Simulation summary

Q: What does HISS give for the (110) surface of HfMnIrRh in F-43m (8.9 Å film)?
A: The calculated band-gap energy is 0.00 eV.